Calculated properties

Task: estimate the r²SCAN+U result for Fe₇V₃O₁₆ (Cm, monoclinic).
Answer: mean atomic volume 10.7 Å^3/atom

Task: estimate the r2SCAN meta-GGA result for LaYTiO5 (Pnma).
Answer: mean atomic volume 12.5 Å^3/atom

Q: What does r2SCAN meta-GGA give for Al₃B₂ (P3̄m1, trigonal)?
A: The E_form is -0.01 eV/atom.

Q: What does r2SCAN meta-GGA give for FeScGaAlN₄ (P3̄m1, trigonal)?
A: The total magnetic moment per atom is 0.00 μ_B/atom.

Task: estimate the the study of a defect (r²SCAN, against HSE06's band edges) result for As_Ga in ordered GaAs₀.₆P₀.₄ (Imm2, orthorhombic).
Answer: E_form (mid-gap Fermi level, growth conditions favoring the defect) 1.74 eV

Q: What does r2SCAN meta-GGA give for Mn₃CoNi₂ (R32, rhombohedral)?
A: The shear modulus G is 61 GPa and the Young's modulus of elasticity is 160 GPa.

Task: estimate the r²SCAN+rVV10 result for Sb₃Te₅ (P3̄m1, trigonal).
Answer: mass density 6.34 g/cc, formation energy with respect to competing phases -1 meV/atom and atomisation energy per atom 2.73 eV/atom

Q: What does r²SCAN+DMFT at 600 K with a fixed double counting give for LiMgSc₅V₂N₈ (P2/m, monoclinic)?
A: The relative DMFT spectral weight of the magnetic ions at the poorer gap edge (taken as 0 for no gap or a gap set by a wide band) is 0.00 %.

Q: What does r²SCAN+rVV10 give for MoSe (I4/mmm, tetragonal)?
A: The mass density is 7.15 g/cc, the formation energy with respect to competing phases is 368 meV/atom, the atomisation energy per atom is 4.55 eV/atom and the N(EF) is 0.38 per eV per atom.

Q: What does r²SCAN+rVV10 give for CuWNO6 (P-1)?
A: The mass density is 5.85 g/cc, the formation energy with respect to competing phases is 52 meV/atom and the atomisation energy per atom is 5.09 eV/atom.

Q: What does r²SCAN+U give for K₅Co₇O₁₂ (P1, triclinic)?
A: The total magnetic moment per atom is 0.08 μ_B/atom.

Q: What does r²SCAN+U+rVV10 give for YFeO₂(AsO₄) (P1̄, triclinic)?
A: The computed smallest direct gap is 0.40 eV.

Q: What does GGA-PBEsol give for MoCrInC (P6̄m2, hexagonal)?
A: The mean atomic volume is 13.4 Å^3/atom.

Task: estimate the r2SCAN meta-GGA result for LaFeSiH (P4/nmm, tetragonal).
Answer: E_form -0.60 eV/atom

Task: estimate the GGA-PBEsol result for Li2VMo3N6 (Cm).
Answer: shear modulus G 180 GPa and Young's modulus of elasticity 437 GPa

Task: estimate the r2SCAN meta-GGA result for ordered Sn₀.₂₅Ge₀.₂₅Si₀.₅ (P2₁/m, monoclinic).
Answer: E_form 0.03 eV/atom

Task: estimate the r2SCAN meta-GGA result for Th₂Mn₃Al (R3̄m, rhombohedral).
Answer: maximum local moment m_max 3.82 Bohr magnetons, spontaneous magnetization 0.31 T, absolute DOS spin polarization at EF 23 % and magnetic energy difference ΔE = E_other − EFM (lowest-energy other order) -84 meV per magnetic atom

Task: estimate the r²SCAN+U result for Mn₄Al₂B₄PoO₁₂ (I4̄2m, tetragonal).
Answer: net magnetization μ_0M due to spin canting 36.6 mT

Q: What does r2SCAN meta-GGA give for Li3CaMnN3 (R-3)?
A: The shear modulus G is 71 GPa and the Young's modulus of elasticity is 171 GPa.

Task: estimate the r2SCAN meta-GGA result for Y₂MgC₂ (I4/mmm, tetragonal) (remark: the magnetic order is undecided).
Answer: maximum local moment m_max 0.03 Bohr magnetons, spontaneous magnetization 0.06 T and absolute DOS spin polarization at EF 51 %

Q: What does r²SCAN+U give for CaYNiF₇ (P2₁, monoclinic)?
A: The E_form is -3.74 eV/atom.

Q: What does r²SCAN+rVV10 give for GaCrMoTe₄ (P1̄, triclinic)?
A: The mass density is 5.91 g/cc, the formation energy with respect to competing phases is 170 meV/atom, the atomisation energy per atom is 3.47 eV/atom and the N(EF) is 0.13 per eV per atom.

Q: What does HSE06 hybrid DFT give for KAu₂As (I4̄2d, tetragonal)?
A: The computed smallest direct gap is 1.09 eV.

Q: What does r²SCAN+rVV10 give for the (110) surface of CuFe2O2F4 (P42/mnm)?
A: The surface energy per unit area is 1.03 J/m2.